Q: What does revPBE give for a freestanding sheet of BiCl3 (bismuth(III) chloride)?
A: The electron affinity χ is 4.3 eV.

Q: What does LDA give for a freestanding sheet of HfSn3S8 (+2% biaxial strain in its plane)?
A: The electron affinity χ is 6.1 eV.

Q: What does PBEsol give for a freestanding sheet of SnGeRhVSe6 (remark: doubtful)?
A: The electron affinity χ is 4.1 eV.

Task: estimate the RPBE result for a sheet of GeSb2Se2Te2 (remark: doubtful).
Answer: electron affinity χ 4.3 eV